Computed values

amorphous indium gallium zinc oxide with an atomic ratio of In:Ga:Zn = 10:1:1, In atom (bonded to 6 O; 3.73 Å from the defect) at interstitial H (charge +1; as a hydroxyl; nearest metals In at 2.6 Å, In at 2.6 Å, In at 3.0 Å, In at 3.1 Å and In at 3.2 Å)
functional: LAK on r²SCAN geometries
remark: such values missed their lab check, which had only other elements; a learned potential made the glass; includes a lasting rearrangement of the glass
¹¹⁵In C_Q: 226 MHz

amorphous In2O3, In atom (bonded to 6 O; 2.81 Å from the defect) at an O vacancy (charge +2; the missing O was bonded to 4 In; nearest metals In at 1.9 Å, In at 2.3 Å, In at 2.6 Å, In at 2.8 Å and In at 3.0 Å)
functional: r²SCAN
remark: such values missed their lab check, which had only other elements; a learned potential made the glass
¹¹⁵In C_Q: -195 MHz
electric-field-gradient (EFG) asymmetry η: 0.69